Calculated properties

We ran ωB97M-V without VV10//ωB97X-D3(BJ) on gaseous WOS2 (name: oxodisulfidotungsten) (remark: not checked against measurements) and found that its mean static electronic polarisability is 12.9 Å³. We ran ωB97M-V without VV10//ωB97X-D3(BJ) on gaseous TaCl5(OH2) (name: aquapentachlorotantalum) (remark: not checked against measurements) and found that its mean static electronic polarisability is 18.7 Å³. We ran ωB97M-V without VV10//ωB97X-D3(BJ) on gaseous Te(NH2)(NEtMe) (name: amido(ethylmethylamido)tellurium) (remark: not checked against measurements) and found that its mean static electronic polarisability is 14.4 Å³. When gaseous CdCl (name: cadmium monochloride) is calculated with ωB97M-V without VV10//ωB97X-D3(BJ) (remark: not checked against measurements), the mean static electronic polarisability is 8.55 Å³. We ran ωB97M-V without VV10//ωB97X-D3(BJ) on gaseous SiH3(NSi2H6) (name: trisilylamine (TSA)) (remark: not checked against measurements) and found that its mean static electronic polarisability is 12.8 Å³. When gaseous Te(OH)2 (name: dihydroxotellurium) is calculated with ωB97M-V without VV10//ωB97X-D3(BJ) (remark: not checked against measurements), the mean static electronic polarisability is 7.28 Å³. We ran ωB97M-V without VV10//ωB97X-D3(BJ) on gaseous GaF2 (name: gallium difluoride) (remark: not checked against measurements) and found that its mean static electronic polarisability is 4.45 Å³. We ran ωB97M-V without VV10//ωB97X-D3(BJ) on gaseous GeHMe3 (name: trimethylgermane) (remark: not checked against measurements) and found that its mean static electronic polarisability is 10.6 Å³. When gaseous MoO(Me-amd) (name: (N,N'-dimethylacetamidinato)oxomolybdenum) is calculated with ωB97M-V without VV10//ωB97X-D3(BJ) (remark: not checked against measurements), the mean static electronic polarisability is 17.0 Å³. We ran ωB97M-V without VV10//ωB97X-D3(BJ) on gaseous Ti(iPr)Cl3 (name: trichloro(isopropyl)titanium) (remark: not checked against measurements) and found that its mean static electronic polarisability is 17.6 Å³. When gaseous TaHF (name: fluorohydridotantalum) is calculated with ωB97M-V without VV10//ωB97X-D3(BJ) (remark: not checked against measurements; a ground state's spin is unsure), the mean static electronic polarisability is 8.54 Å³. When gaseous VBr2 (name: vanadium dibromide) is calculated with ωB97M-V without VV10//ωB97X-D3(BJ) (remark: not checked against measurements), the mean static electronic polarisability is 11.4 Å³. We ran ωB97M-V without VV10//ωB97X-D3(BJ) on gaseous Al(nPr)Cl (name: chloro(propyl)aluminium) (remark: not checked against measurements) and found that its mean static electronic polarisability is 13.2 Å³. We ran ωB97M-V without VV10//ωB97X-D3(BJ) on gaseous RuEt (name: ethylruthenium) (remark: not checked against measurements; a species has a lower, rearranged form) and found that its mean static electronic polarisability is 11.5 Å³. When gaseous Zn(NCO) (name: (isocyanato)zinc) is calculated with ωB97M-V without VV10//ωB97X-D3(BJ) (remark: not checked against measurements), the mean static electronic polarisability is 7.92 Å³. When gaseous Co(MeCp)H (name: hydrido(methylcyclopentadienyl)cobalt) is calculated with ωB97M-V without VV10//ωB97X-D3(BJ) (remark: not checked against measurements), the mean static electronic polarisability is 14.1 Å³. When gaseous MgI(NH2) (name: amidoiodomagnesium) is calculated with ωB97M-V without VV10//ωB97X-D3(BJ) (remark: not checked against measurements), the mean static electronic polarisability is 10.3 Å³. We ran ωB97M-V without VV10//ωB97X-D3(BJ) on gaseous GeCl3Br (name: bromotrichlorogermane) (remark: not checked against measurements) and found that its mean static electronic polarisability is 13.7 Å³. We ran ωB97M-V without VV10//ωB97X-D3(BJ) on gaseous GeH(NMe2)2 (name: bis(dimethylamido)hydridogermanium) (remark: not checked against measurements) and found that its mean static electronic polarisability is 16.7 Å³. When gaseous SbI (name: antimony monoiodide) is calculated with ωB97M-V without VV10//ωB97X-D3(BJ) (remark: not checked against measurements), the mean static electronic polarisability is 11.8 Å³. When gaseous MoOS2 (name: oxodisulfidomolybdenum) is calculated with ωB97M-V without VV10//ωB97X-D3(BJ) (remark: not checked against measurements), the mean static electronic polarisability is 13.0 Å³. When gaseous [GaF3]2 (name: gallium trifluoride dimer) is calculated with ωB97M-V without VV10//ωB97X-D3(BJ) (remark: not checked against measurements), the mean static electronic polarisability is 7.01 Å³. When gaseous GeCl2(NH3) (name: amminedichlorogermanium) is calculated with ωB97M-V without VV10//ωB97X-D3(BJ) (remark: not checked against measurements), the mean static electronic polarisability is 11.3 Å³. We ran ωB97M-V without VV10//ωB97X-D3(BJ) on gaseous SnCl2(OEt) (name: dichloro(ethoxo)tin) (remark: not checked against measurements) and found that its mean static electronic polarisability is 15.0 Å³. When gaseous Zn(OSiMe3)2 (name: bis(trimethylsiloxo)zinc) is calculated with ωB97M-V without VV10//ωB97X-D3(BJ) (remark: not checked against measurements), the mean static electronic polarisability is 22.5 Å³. When gaseous InCl(OH)2 (name: chlorodihydroxoindium) is calculated with ωB97M-V without VV10//ωB97X-D3(BJ) (remark: not checked against measurements), the mean static electronic polarisability is 8.41 Å³. When gaseous PtO2 (name: platinum dioxide) is calculated with ωB97M-V without VV10//ωB97X-D3(BJ) (remark: not checked against measurements), the mean static electronic polarisability is 6.04 Å³. When gaseous Ni(CO)3(CNMe) (name: tricarbonyl(methyl isocyanide)nickel) is calculated with ωB97M-V without VV10//ωB97X-D3(BJ) (remark: not checked against measurements), the mean static electronic polarisability is 16.3 Å³. When gaseous IrF(CO) (name: carbonylfluoroiridium) is calculated with ωB97M-V without VV10//ωB97X-D3(BJ) (remark: not checked against measurements), the mean static electronic polarisability is 7.39 Å³. When gaseous TiCl4(OMe2) (name: tetrachloro(dimethyl ether)titanium) is calculated with ωB97M-V without VV10//ωB97X-D3(BJ) (remark: not checked against measurements), the mean static electronic polarisability is 18.8 Å³. We ran ωB97M-V without VV10//ωB97X-D3(BJ) on gaseous SnF3Cl (name: chlorotrifluorotin) (remark: not checked against measurements) and found that its mean static electronic polarisability is 7.07 Å³. We ran ωB97M-V without VV10//ωB97X-D3(BJ) on gaseous SnEtCl3 (name: trichloro(ethyl)tin) (remark: not checked against measurements) and found that its mean static electronic polarisability is 15.6 Å³.